Q: What does PBEsol give for Mn3NiS6 (R-3)?
A: The mean atomic volume is 15.0 Å3/atom.

Q: What does PBEsol give for Ca1 O4 Ru1 (I41/a) (remark: not the ground state)?
A: The average DOS within approximately ±0.4 eV of the Fermi level is 0.391 states/eV per atom, the spin polarization around the Fermi energy is 17.70 % and the maximum local spin moment is 0.710 μB.

Task: estimate the HSE06 result for Mg2CdZnS4 (P3m1) (P3m1 order with 20% unlike pairs).
Answer: a 4.000 Å, lattice constant c 13.08 Å, mass per unit volume 3.249 g cm⁻³ and ⟨dNN⟩ 2.426 Å

Task: estimate the r²SCAN result for Ga3 Pd1 Sr2 (P-6m2).
Answer: E_f -0.64 eV/atom